DFT results

wurtzite ZnS was studied in r2SCAN, where its melting point equals 1843 K. Measurements on ZnS (phase not stated) find a melting point of 1850 °C, or 2123 K (Ag-activated scintillator).